formula & symmetry & system & functional & remark & result \\
\hline
dissociation of InHFCl into InHCl and F in the gas phase & - & - & ωB97M-V//ωB97X-D3(BJ) & not checked against measurements & bond dissociation energy at 0 K 4.80 eV \\
F⁻-induced Si–O bond scission in the SiO$_2$ model cluster Si(OSiH$_3$)$_2$F-OSiH$_3$ in water & - & explicit solvation by 3 further H2O, 1 mol dm⁻³ etchant, by an associative mechanism & PBE0-D3(BJ)/SMD//B3LYP-D4 & this method missed its lab check & Gibbs energy barrier at 25 °C (largest rise from the reactants or any minimum reached first) 82.0 kJ/mol; log10 of the Eyring rate per bond in s⁻¹ (25 °C, 1 mol/L of etchant) -1.6 \\
gas-phase dissociation GeMe2Et → GeMe2 + C2H5 & - & - & r2SCAN-D4//ωB97X-D3(BJ) & not checked against measurements; a structure keeps a stray imaginary mode & bond dissociation energy at 0 K 1.87 eV \\
ordered Hf$_{0.5}$Zr$_{0.5}$O$_2$ & Pc, No. 7 & oxygen–hafnium divacancy ($\mathrm{Va_{O}}$–$\mathrm{Va_{Hf}}$), polar orthorhombic phase, Hf and Zr in alternate (001) planes, charge -1, spin 1/2, on the O site with 2 Hf and 1 Zr at a mean 2.11 Å, about C1 symmetry, nucleus: Hf with 8 O at 2.05 to 2.70 Å, 2.7 Å from the atom with the most spin & HSE06 & this charge is never the stable one; the isotropic part lacks core polarization & isotropic ¹⁷⁷Hf hyperfine coupling a -8.51 MHz; axial ¹⁷⁷Hf hyperfine coupling b (A∥ = a + 2b) -0.42 MHz \\
NiCp2 adsorbed on bare anatase TiO2(101) & - & non-dissociative adsorption, θ = 0.86 nm⁻² & RPBE-D3//r2SCAN+rVV10 & not checked against measurements; the gap nearly closes, so it's sensitive to the cell and method & adsorption energy (negative if bound) -0.70 eV \\
near-interfacial (V_O + 2 F) defect in the a-Al$_2$O$_3$/bixbyite In$_2$O$_3$(001) heterostructure & - & d$_{int}$ = 0.1 Å (in a-Al$_2$O$_3$, from interface #1) & r²SCAN & one site in one model; a nearby site is lower; a lower state of another sort isn't counted; a lower structure may be missing; not checked against measurements & binding energy (positive if bound) relative to 2 free F atoms (Fermi level at the VBM of bixbyite In2O3) 6.05 eV; binding energy (positive if bound) relative to 2 free F atoms (Fermi level at mid-gap of bixbyite In2O3) 7.72 eV; binding energy (positive if bound) relative to 2 free F atoms (Fermi level at the CBM of bixbyite In2O3) 9.39 eV \\
electron-attachment-induced fragmentation of vapor-phase PH$_2$(NH$_2$) into PH(NH$_2$)⁻ and neutral H & - & - & r2SCAN-D4//ωB97X-D3(BJ) & not checked against measurements & thermochemical threshold energy at 0 K 2.60 eV \\
amorphous HfO$_2$ with 1.7 Cl per nm² put in place of OH, relative to a starting surface with 6.7 OH per nm² & - & 1.20 nm² supercell & r2SCAN+rVV10 & a rebuilt layer, which a real surface needn't reach; one patch of a glass that a learned potential made & shift of the vacuum level from the unmodified surface (against the potential deep in the slab) 0.57 eV \\
the gas-phase dissociative electron attachment e⁻ + CH2BrI → CH2Br⁻ + I & - & - & B2GP-PLYP-D3(BJ)//ωB97X-D3(BJ) & not checked against measurements & thermochemical threshold energy at 0 K 1.30 eV \\
MoSi$_2$ & I4/mmm, No. 139 & C11b-type structure, fully relaxed shear deformation in the (110)[1$\bar{1}$1] system & PBEsol & - & true shear stress (at 21% shear strain) 28.6 GPa; true shear stress (at 24.5% shear strain) 29.6 GPa; true shear stress (at 28% shear strain) 29.1 GPa; true shear stress (at 31.5% shear strain) 26.9 GPa \\
gas-phase reaction MoOBr → MoO + Br & - & - & a collision-limit estimate on r2SCAN-D4//PBE0-D3(BJ) with Lindemann falloff & not checked against measurements & log10 of an upper bound on the rate constant in s⁻¹ (300 °C, in 100 Pa of N2) -26.7 \\
(2×2)-O/Ru(0001) (0.25 ML, hcp hollow) & - & Zr atom (bonded to 4 Cl, and to O and Ru of the surface) of intact adsorbed ZrCl4, adsorbed at an areal density of 0.99/nm² & r2SCAN ΔSCF on r2SCAN+rVV10 geometries & not checked against measurements; less sure for a transition metal in a compound & core-level Zr 3d5/2 binding-energy shift (relative to Zr bonded to 4 Cl in gaseous ZrCl4, after adding the adsorbate-free surface's work function) -3.20 eV; initial-state part of the Zr 3d5/2 shift (relative to Zr bonded to 4 Cl in gaseous ZrCl4, after adding the adsorbate-free surface's work function) -0.09 eV; final-state (screening) part of the Zr 3d5/2 shift (relative to Zr bonded to 4 Cl in gaseous ZrCl4, after adding the adsorbate-free surface's work function) -3.11 eV \\
Zn-doped polar orthorhombic Hf$_{0.5}$Zr$_{0.5}$O$_2$ (Pca2₁) with Zn on 3.12% of cation sites and charge-compensating vacancies on 1.56% of O sites & - & stress-free, one Zr$_{16}$Hf$_{15}$ZnO$_{63}$ SQS, homogeneous ferroelectric reversal, oxygen shifting across the cation planes via the Pbcm phase & LDA & not checked against measurements & switching barrier 141.1 meV per formula unit; energy of the reversed state relative to the start, with the dopants left in place 0.6 meV per formula unit; spontaneous polarization (half the charge switched along c) 66.3 μC/cm² \\
Ti + Au system (two neutral atoms in free space) & - & lowest electronic state found, relative to the separated-atom limit & scalar-relativistic PBE0 & not checked against measurements & interaction energy (0.7 Å apart) 717.4 eV; interaction energy (0.8 Å apart) 417.2 eV; interaction energy (0.9 Å apart) 251.2 eV; interaction energy (1 Å apart) 155.3 eV; interaction energy (1.1 Å apart) 97.37 eV; interaction energy (1.2 Å apart) 61.53 eV \\
amorphous Ta$_2$O$_5$ with 4.7 OH/nm² & - & reaction [C6H5N]H* + Ru(EtCp)2 → [C6H5N]Ru(EtCp)* + EtCpH (Ru(EtCp)2 = bis(ethylcyclopentadienyl)ruthenium) at a full inhibitor layer of aniline (bound by aniline + OH* → C6H6N* + H2O; 3.9 per nm²), cell footprint 1.27 nm², gas pressure set to 10 Pa & transition-state theory on ωB97M-V//r2SCAN+rVV10 & not checked against measurements; a higher saddle may lie on the way; a spectator ligand has slipped on or left its metal; an unconfirmed saddle; one patch of a glass that a learned potential made; the slab has a lower form; with estimated vibrations & Arrhenius activation energy of the reaction from the adsorbed state (250 °C) 4.28 eV; log10 of the rate constant of the reaction from the adsorbed state in s⁻¹ (250 °C) -29.2; log10 of the reverse rate constant in s⁻¹ (250 °C) 8.1; log10 of the reaction probability per collision (250 °C) -40.1 \\
W(110) (clean surface) & - & reaction Mo(CO)6 → Mo(CO)6* (between the inhibitors) at a full inhibitor layer of butyl(dimethylamino)dimethylsilane (bound by SiMe2(nBu)(NMe2) → SiC8H20N* + ½ H2; 2.0 per nm²), cell footprint 1.48 nm², gas pressure set to 10 Pa & transition-state theory on r2SCAN+rVV10 & not checked against measurements; from a constrained structure, not a true saddle; the inhibitors move aside, over an unknown barrier; the top may be a constrained point on the way into the layer; with estimated vibrations & log10 of the net rate per site in s⁻¹, ignoring competing reactions (150 °C) -14.7; log10 of the net rate per site in s⁻¹, ignoring competing reactions (250 °C) -12.3; log10 of the net rate per site in s⁻¹, ignoring competing reactions (350 °C) -10.7 \\
Ag & Fm-3m & free-standing 1.03 nm diameter [110] nanowire, 14 atoms per repeat, 300 K, current along the wire & r²SCAN & not checked against measurements & ballistic conductance 9.99 G₀; ballistic conductance per cross-sectional area 0.928 ×10¹⁵ S/m²; ratio to the bulk's ballistic conductance per area 1.02; ratio to the bulk's conductivity (at the same constant relaxation time) 0.998 \\
NiSi & Pnma, No. 62 & S interstitial ($\mathrm{S_{i}}$), most stable site, S takes a site of Ni and pushes that atom out, S next to 2 Ni and 4 Si, host Ni displaced off the lattice sites, S taken from S2 gas & RPBE on rescaled r2SCAN geometries & not checked against measurements & solution energy (without zero-point energy) 2.91 eV; solution energy (with zero-point energy from r2SCAN) 2.94 eV \\
ZnO & - & vacant O site adjacent to N at the O position ($\mathrm{Va_{O}}$–$\mathrm{N_{O}}$), charge +2, spin 1/2, about Cs symmetry, nucleus: Zn with 3 O at 1.95 to 1.97 Å and 1 N at 2.06 Å, 2.06 Å from the atom with the most spin, mean of 2 alike & HSE06 & the isotropic part lacks core polarization & isotropic ⁶⁷Zn hyperfine coupling a -6.95 MHz; axial ⁶⁷Zn hyperfine coupling b (A∥ = a + 2b) 7.62 MHz \\
wurtzite-type GaN with dysprosium substituted on 25% of the cation sites & - & fully relaxed, single Ga$_{36}$Dy$_{12}$N$_{48}$ SQS & r2SCAN+rVV10 & - & mean Bader charge of Ga 1.63 e; mean Bader charge of Dy 1.90 e; mean Bader charge of N -1.70 e \\
amorphous InGaZnO4 of low density (5.53 g/cm³) & - & Ga atom (bonded to 4 O; 3.32 Å from the defect) at an O vacancy (charge +2; the missing O was bonded to 1 In, 1 Ga and 1 Zn; nearest metals Ga at 2.0 Å, Zn at 2.1 Å, In at 2.3 Å, Ga at 2.6 Å and Ga at 3.3 Å) & LAK on r2SCAN geometries & such values missed their lab check; a learned potential made the glass; includes a lasting rearrangement of the glass & quadrupole coupling C_Q of ⁷¹Ga 26.3 MHz \\
C$_2$H$_4$(ads) → 2 CH$_2$(ads) on NbSi$_2$(10$\bar{1}$2) with Si termination & - & - & RPBE//rev-vdW-DF2 & not checked against measurements & reaction energy (each species adsorbed separately) -0.13 eV \\
amorphous In-Zn oxide (In:Zn = 5:1) & - & Zn atom (bonded to 4 O; 3.99 Å from the defect) at an O vacancy (charge +2; the missing O was bonded to 4 In; nearest metals In at 2.1 Å, In at 2.2 Å, In at 2.4 Å, In at 2.8 Å and In at 3.6 Å) & LAK on r2SCAN geometries & such values missed their lab check; a learned potential made the glass & quadrupole coupling C_Q of ⁶⁷Zn -18.0 MHz \\
gas-phase reaction Al(CH2CHCH2)(N(CH3)2)2 → Al(N(CH3)2)2 + CH2CHCH2 & - & - & r2SCAN-D4//PBE0-D3(BJ) & not checked against measurements & reaction enthalpy at 298 K 249.4 kJ/mol \\
4H-SiC (space group P6₃mc) in which As replaces 2.78% of the C atoms (1.3×10²¹ cm⁻³) & - & periodic array of neutral dopants, site beside 4 Si (hexagonal), at the undoped r2SCAN lattice, site symmetry 3m & r²SCAN & not checked against measurements; another form is close in energy, and other methods may prefer it & mean nearest-neighbor distance of As 2.188 Å; shortest nearest-neighbor distance of As 2.183 Å; longest nearest-neighbor distance of As 2.202 Å; displacement of As from the lattice site 0.00 Å; mean nearest-neighbor distance of the replaced atom in the undoped host 1.886 Å; mean linear lattice strain if the cell were freed 0.704 % \\
gas-phase reaction GeFCl3 → GeCl3 + F & - & - & a collision-limit estimate on PBE0-D3(BJ) & not checked against measurements & log10 of an upper bound on the high-pressure rate constant in s⁻¹ (200 °C) -35.3; log10 of an upper bound on the high-pressure rate constant in s⁻¹ (300 °C) -26.1; log10 of an upper bound on the high-pressure rate constant in s⁻¹ (400 °C) -19.6 \\
dissociation of GaFBr$_2$ into GaFBr and Br in the gas phase & - & - & r2SCAN-D4//ωB97X-D3(BJ) & not checked against measurements & bond dissociation energy at 0 K 3.51 eV \\
Si0.5Ge0.5(100)-(2×1), with one H on each dimer atom versus amorphous HfO2 with 6.7 OH per nm² & - & initial uptake of tetrakis(dimethylamido)hafnium with no inhibitor, at 10 Pa precursor & transition-state theory on optB88-vdW//r2SCAN+rVV10 (no better than guessing on published processes) & r2SCAN+rVV10 missed its lab check on sticking probabilities; first steps on ideal surfaces, not a film's selectivity; one patch of a glass that a learned potential made; this approach missed its lab check on selectivity; uptake on H-terminated SiGe may be too low & log10 of the uptake rate on H-terminated SiGe over that on HfO2 (150 °C) -0.7; log10 of the uptake rate on H-terminated SiGe over that on HfO2 (250 °C) -1.8; log10 of the uptake rate on H-terminated SiGe over that on HfO2 (350 °C) -2.5 \\
gas-phase reaction Al(CH3CH(CH2)CH3)2I → Al(CH3CH(CH2)CH3)I + CH3CH(CH2)CH3 & - & - & a collision-limit estimate on ωB97M-V//PBE0-D3(BJ) with Lindemann falloff & not checked against measurements & log10 of an upper bound on the rate constant in s⁻¹ (300 °C, in 100 Pa of N2) -9.6 \\
fcc Ir(110) with one adsorbed H atom per cell & - & 125 Å² surface cell & r²SCAN & not checked against measurements & fraction of reflected electrons that keep their in-plane wavevector 0.90; fraction of electrons reflected into another band 0.27 \\
low quartz (SiO$_2$) & - & Zr at the Si position adjacent to F at the O position ($\mathrm{Zr_{Si}}$–$\mathrm{F_{O}}$), charge -1, atom: F with 1 Zr at 1.99 Å and 1 O at 2.54 Å, part of the defect & HSE06 ΔSCF on r2SCAN geometries & such values missed their lab check, which had only other elements & core-level F 1s binding-energy shift (relative to F on O's site at charge +1) -7.56 eV \\
NH$_2$/NH-terminated β-Si$_3$N$_4$(0001) with 6.0 NH$_2$ nm⁻² and 6.0 NH nm⁻² & - & F atom (in F5H5HfN3W; bonded to W; accepting an H bond from N; one of 3 alike) of the adsorbed product of the step Hf-N-H* + WF6 → Hf-N-WF5* + HF (earlier: HfCl4 binds at N-H and loses Cl as HCl, then NH3 replaces the grafted group's Cl with NH2, releasing HCl (three times)), adsorbed at an areal density of 0.67/nm² & HSE06 ΔSCF on r2SCAN+rVV10 geometries & its lab check passed, but had no case like this; the product may have lower forms & core-level F 1s binding energy (from the vacuum level of the adsorbate-free surface, calibrated to one measured line) 688.99 eV \\